Within r2SCAN+D3(BJ), ordered In0.5Ga0.5S0.75Se0.25 (space group No. 156) is found to have a theoretical direct band gap of 1.273 eV.
rhodium(III) oxide (space group No. 167) (+1.5% biaxial strain parallel to (10-10), zero out-of-plane strain) was studied in DFT-PBEsol, where its theoretical direct band gap equals 0.757 eV. Measurements on unstrained Rh2O3 (III, Pbca) find a band gap of 1.2 eV.
InBN2 (space group No. 156) was studied in GW (G0W0 from PBE), where its theoretical direct band gap equals 1.564 eV.
SnCdLi2Si2 (space group No. 160) was studied in DFT-PBEsol, where its density of states within about 0.2 eV of the Fermi energy equals 0.172 states/eV per atom.
Within DFT-PBEsol, W3MoO12 (space group P4) (-1.2% biaxial strain in the (100) plane) is found to have a lattice constant c of 7.789 Å, a ρ_calc of 6.575 g cm⁻³, an avg. NN distance r_NN of 1.827 Å, a minimum distance from W to its nearest neighbors of 1.756 Å, a longest center-to-vertex distance in the W coordination polyhedron of 1.906 Å and a lattice strain Δd/d_0 of the (100) planes of 0.319 %.
Within BLYP, AlScInN3 (space group No. 156) (remark: doubtful: it includes the strain energy of another functional's geometry) is found to have a heat of formation of -1.14 eV atom⁻¹.
Within DFT-r2SCAN, AlH3 (space group R-3c) (-2% uniaxial strain along [0001]) is found to have a softest optical mode frequency at q = 0 (negative if unstable) of 328.7 1/cm.
Within DFT-PBE, Ta6CN2 (space group No. 163) is found to have a density of states within about 0.4 eV of the Fermi energy of 0.312 states/eV per atom and a total energy with respect to the P312-ordered phase of 0.173 meV/atom.